thermal ALD of CoAl on Al/Co-terminated CoAl(110) from Co(EtCp)2, then Al(C2H5)3, doses: 10 Pa for 2 s then 100 Pa for 10 s, with 5 s purges by a mean-field microkinetic model on optB88-vdW//rev-vdW-DF2 (worse than guessing on published processes) (remark: this model missed its lab check; the model has no sink for the precursor's carbon, so any that stays limits growth; no growth of CoAl, with solid C favoured; that may be false, as this functional puts deposition too far uphill) -> net growth per cycle (GPC) of Al at 400 °C 0.00 atoms/nm², net growth per cycle (GPC) of Co at 400 °C 0.00 atoms/nm²
reaction ZnH(SH)(g) + e⁻ → ZnH⁻(g) + SH(g) by B2GP-PLYP-D3(BJ)//ωB97X-D3(BJ) (remark: not checked against measurements) -> thermochemical threshold Eth(0 K) 2.89 eV
clean RuAl(110), surface Ru atom (bonded to 6 Al and 4 Ru, and to C of the adsorbate; level with the adsorbate-free surface's top heavy atom) beside reacted hexafluorobutadiene (split into 3 × F (on Al and Ru) and C4F3 (on Al and Ru)), coverage 1.00 per nm² by r2SCAN ΔSCF on r2SCAN+rVV10 geometries (remark: its lab check passed, but had no case like this; other products may be lower) -> Ru 3d5/2 relative binding energy (substrate line set to zero) 0.54 eV, initial-state Ru 3d5/2 chemical shift referenced to the substrate signal 0.49 eV, final-state component of the Ru 3d5/2 CLS (referenced to the substrate line) 0.05 eV
B2H6 on Si0.5Ge0.5(100)-(2×1):Cl, one Cl on every dimer atom, coverage 0.82 per nm², intact by r2SCAN+rVV10 (remark: one random arrangement of the alloy) -> minimum non-bonding separation of adsorbate B from surface Cl 3.50 Å, largest B-H bond length change, adsorbed minus free molecule 0.002 Å
amorphous 2:1:1 indium-gallium-zinc oxide, In atom (bonded to 5 O; to 6 O without the defect; 2.82 Å from the defect) at interstitial H (charge +1; as a hydroxyl; nearest metals Zn at 2.5 Å, In at 2.7 Å, In at 2.8 Å, In at 3.2 Å and In at 3.2 Å) by DFT (r2SCAN) (remark: such values missed their lab check, which had only other elements; a learned potential made the glass; the sign means little, as η is near 1) -> indium-115 quadrupolar coupling C_Q 257 MHz, electric-field-gradient (EFG) asymmetry η 0.97
gas-phase ion-pair formation e⁻ + CMe → C⁻ + CH3⁺ + e⁻ by CCSD(T)//ωB97X-D3(BJ) (remark: not checked against measurements) -> thermochemical threshold Eth(0 K) 12.18 eV
gas-phase dissociative electron attachment e⁻ + CH2=CMeCOOMe → CH3C(CH2)CO2⁻ + CH3, parent molecule: methyl methacrylate by PBE0-D3(BJ)//ωB97X-D3(BJ) (remark: not checked against measurements) -> thermochemical threshold Eth(0 K) 0.34 eV
antiferrodistortive SrTiO3, Sr monovacancy, charge -1, spin 1/2, about C1 symmetry, nucleus: Sr with 12 O at 2.63 to 2.88 Å, 2.78 Å from the atom with the most spin by r2SCAN on HSE06 geometries (remark: this charge is never the stable one; some of the distortion may be the host's own; the isotropic part lacks core polarization) -> ⁸⁷Sr Fermi contact constant a 2.15 MHz, axial hyperfine constant b(⁸⁷Sr) (with A∥ = a + 2b) -0.02 MHz